Relaxed structures from a DFT study of the reaction CH3* + H* → CH4(g) (recombinative desorption) at two bonded surface atoms (Al-CH3 and As-H) on otherwise clean AlAs(110)

They can include metastable forms, forms that only their symmetry keeps from distorting, and reference structures, such as a clean host or a free molecule. Many lattices were held, and may come from another functional. Learned potentials proposed many of the starting structures, and made any amorphous part.

A slab (30 Al, 30 As, 1 C and 16 H atoms), relaxed in r2SCAN+rVV10 with the first 24 atoms held:
77
Lattice="12.0183 0 0 0 11.331 0 0 0 25" pbc="T T F"
H 0 0.912 6
H 4.006 0.912 6
H 8.012 0.912 6
H 2.003 3.366 6.041
H 6.009 3.366 6.041
H 10.015 3.366 6.041
H 0 6.578 6
H 4.006 6.578 6
H 8.012 6.578 6
H 2.003 9.031 6.041
H 6.009 9.031 6.041
H 10.015 9.031 6.041
Al 0 0 7.29
Al 4.006 0 7.29
Al 8.012 0 7.29
As 2.003 4.249 7.29
As 6.009 4.249 7.29
As 10.015 4.249 7.29
Al 0 5.665 7.29
Al 4.006 5.665 7.29
Al 8.012 5.665 7.29
As 2.003 9.915 7.29
As 6.009 9.915 7.29
As 10.015 9.915 7.29
As 0.003 1.344 9.317
As 4.006 1.346 9.316
As 8.015 1.352 9.311
Al 2.006 2.761 9.262
Al 6.009 2.762 9.265
Al 10.019 2.761 9.265
As -0.001 7.014 9.314
As 4.005 7.001 9.328
As 8.01 7.01 9.316
Al 2.009 8.422 9.266
Al 6.003 8.421 9.261
Al 10.011 8.423 9.262
As 2.006 4.17 11.283
As 6.013 4.162 11.286
As 10.015 4.161 11.295
Al 4.021 5.593 11.323
Al 8.011 5.592 11.295
Al 12.016 5.591 11.288
As 2.005 9.81 11.303
As 6.014 9.829 11.278
As 10.004 9.815 11.29
Al 4.005 11.247 11.286
Al 12.013 11.228 11.276
Al 8.011 11.257 11.279
As 11.992 1.34 13.274
As 4.008 1.364 13.285
As 7.987 1.366 13.275
Al 1.979 2.735 13.293
As 0.007 7.038 13.292
As 4.043 7.009 13.319
As 8.009 7.015 13.31
Al 5.994 2.82 13.367
Al 9.994 2.77 13.354
Al 2.049 8.444 13.39
Al 10.008 8.446 13.368
Al 6.01 8.466 13.352
H 2.589 5.199 14.467
Al 11.881 5.183 14.819
Al 4.008 10.846 14.835
Al 12.009 10.829 14.828
Al 8.012 10.854 14.828
Al 7.977 5.146 14.857
As 1.962 4.09 15.377
Al 4.301 5.691 15.407
As 6.01 3.97 15.513
As 9.967 3.957 15.516
As 2 9.695 15.511
As 6.015 9.685 15.495
As 10.006 9.674 15.501
H 3.006 7.196 17.045
C 3.926 6.606 17.081
H 4.744 7.292 17.33
H 3.84 5.878 17.894

A slab (30 Al, 30 As, 1 C and 16 H atoms), relaxed in r2SCAN+rVV10 with the first 24 atoms held:
77
Lattice="12.0183 0 0 0 11.331 0 0 0 25" pbc="T T F"
H 0 0.912 6
H 4.006 0.912 6
H 8.012 0.912 6
H 2.003 3.366 6.041
H 6.009 3.366 6.041
H 10.015 3.366 6.041
H 0 6.578 6
H 4.006 6.578 6
H 8.012 6.578 6
H 2.003 9.031 6.041
H 6.009 9.031 6.041
H 10.015 9.031 6.041
Al 0 0 7.29
Al 4.006 0 7.29
Al 8.012 0 7.29
As 2.003 4.249 7.29
As 6.009 4.249 7.29
As 10.015 4.249 7.29
Al 0 5.665 7.29
Al 4.006 5.665 7.29
Al 8.012 5.665 7.29
As 2.003 9.915 7.29
As 6.009 9.915 7.29
As 10.015 9.915 7.29
As 0 1.346 9.315
As 4.006 1.347 9.314
As 8.011 1.347 9.315
Al 2.003 2.761 9.265
Al 6.009 2.762 9.267
Al 10.016 2.76 9.266
As 0 7.013 9.314
As 4.006 7.01 9.319
As 8.011 7.012 9.315
Al 2.005 8.425 9.265
Al 6.008 8.425 9.264
Al 10.014 8.425 9.265
As 2.003 4.158 11.293
As 6.009 4.158 11.297
As 10.015 4.158 11.295
Al 0 5.587 11.287
Al 4.006 5.587 11.296
Al 8.011 5.587 11.288
As 2.004 9.821 11.296
As 6.008 9.823 11.291
As 10.012 9.82 11.294
Al 12.016 11.248 11.285
Al 4.005 11.252 11.286
Al 8.012 11.251 11.286
As -0.001 1.359 13.283
As 4.006 1.365 13.285
As 8.011 1.364 13.284
As 0.001 7.028 13.29
As 4.006 7.021 13.298
As 8.01 7.029 13.291
Al 2 2.783 13.364
Al 6.009 2.789 13.373
Al 10.016 2.783 13.367
Al 2.007 8.448 13.373
Al 10.016 8.45 13.37
Al 6.006 8.452 13.366
Al 8.009 5.176 14.836
Al 12.016 5.175 14.835
Al 0.001 10.846 14.837
Al 4.006 10.848 14.833
Al 8.02 10.849 14.833
Al 4.003 5.215 14.91
As 1.994 4.001 15.493
As 6.011 4.006 15.504
As 10.013 4.008 15.502
As 2.005 9.679 15.506
As 6.015 9.688 15.496
As 10.018 9.676 15.505
H 4.644 7.093 16.578
H 3.381 6.023 17.332
C 4.163 6.767 17.506
H 3.701 7.646 17.956
H 4.92 6.341 18.162
